Computed values

Sc₄Fe₂Ga₅ (space group P2/m) by r²SCAN => states at the Fermi level per eV per atom of its element (Sc 3d) 0.71, states at the Fermi level per eV per atom of its element (Fe 3d) 0.80, states at the Fermi level per eV per atom of its element (Ga 4s) 0.030, states at the Fermi level per eV per atom of its element (Ga 4p) 0.40
Nb₂NiP (space group P2₁/m) by r²SCAN => states at the Fermi level per eV per atom of its element (Nb 4d) 0.68, states at the Fermi level per eV per atom of its element (Ni 3d) 0.58, states at the Fermi level per eV per atom of its element (P 3p) 0.063
La₈Ru₃Ir (space group Cm) by r²SCAN => states at the Fermi level per eV per atom of its element (La 5d) 0.73, states at the Fermi level per eV per atom of its element (La 4f) 0.054, states at the Fermi level per eV per atom of its element (Ru 4d) 0.15, states at the Fermi level per eV per atom of its element (Ir 5d) 0.11
CeRh₂Ge₂ (space group I4/mmm) by r²SCAN => states at the Fermi level per eV per atom of its element (Ce 5d) 0.79, states at the Fermi level per eV per atom of its element (Ce 4f) 1.01, states at the Fermi level per eV per atom of its element (Rh 4d) 0.61, states at the Fermi level per eV per atom of its element (Ge 4s) 0.021, states at the Fermi level per eV per atom of its element (Ge 4p) 0.30